Calculated properties

* Cu2ZnSiTe3S in Cm, V_Cu: HSE06 acceptor level (0/-) above Ev 0.03 eV, acceptor level (0/-) below Ec 1.07 eV
* C8H8O2 in P2_1/c, Cl_O, site 4e at 0.11 0.05 0.87: HSE06 donor level (+/0) above Ev 2.15 eV, donor level (+/0) below Ec 1.54 eV
* ZrSnS3 in Pnma, Sb_Sn, in the growth that favours it most: r²SCAN+rVV10 with HSE06 band edges (remark: further charges may be stable) defect formation energy at the valence band maximum (q = +1) -0.76 eV
* BaAlGe(10-10) slab in P-6m2, top layer half a layer of Ba, then Al: r2SCAN workfunction 2.4 eV
* PrTe2Se in Cmcm, (010) surface, ending in 2 Te over Pr: r²SCAN+rVV10 workfunction 4.9 eV
* ScV2Ga4(101) slab in I4/mmm, top layer 2 Ga, then V: r2SCAN surface energy σ 1.5 J/m^2
* LaGaTe2 in P2_1/m, V_Te, site 2e at 0.72 0.25 0.93: r²SCAN+rVV10 with HSE06 band edges double acceptor level (-/2-) above Ev 0.99 eV, double acceptor level (-/2-) below Ec 0.53 eV, triple acceptor level (2-/3-) above Ev 1.15 eV, triple acceptor level (2-/3-) below Ec 0.37 eV
* BaSn2 in P-3m1, (10-11) surface, ending in Sn over Ba: r2SCAN workfunction 3.4 eV